Computed values

We ran DFT-r2SCAN on F on O's site next to a vacancy of O in α-quartz SiO2 in P3221 (charge -1, atom: O with 2 Si at 1.59 to 1.75 Å, 2.4 Å from the defect) and found that its ground-state q$_{Bader}$(O) is -1.61 e and its change in O Bader charge relative to the perfect crystal is 0.01 e.